DFT results

monoclinic ordered ZnTe0.5S0.5 [Cm]; DFT-r2SCAN; average nearest-neighbor distance at the 4-coordinate Zn site 2.496 Å
monoclinic ordered Cd0.4Zn0.6Se0.4Te0.6 [Cm]; DFT-r2SCAN; average nearest-neighbor distance at the 4-coordinate Zn site 2.596 Å
monoclinic ordered ZnS0.25Se0.25Te0.5 [Pm]; DFT-PBE; average nearest-neighbor distance at the 4-coordinate Zn site 2.557 Å
monoclinic Zn6SeTe5 [Cm]; DFT-PBEsol; average nearest-neighbor distance at the 4-coordinate Zn site 2.598 Å